- InAlSe3 in R-3: r2SCAN me* 0.07 m_0
- tetragonal Ba2Cl6CsRb in P4/mmm, tetragonal: PW91 me* 0.49 m_0
- trigonal CdS2Zn in P3m1, trigonal, +1% [11-20] uniaxial strain: PW91 me* 0.15 m_0
- trigonal O2Ti in P3_121, trigonal, +1% uniaxial deformation along [0001], cell otherwise fixed: GFN1-xTB (tight binding) me* 2.07 m_0 [experimental value: unstrained O2Ti (anatase, I41/amd): electron mass = 1 m_e (approximate)]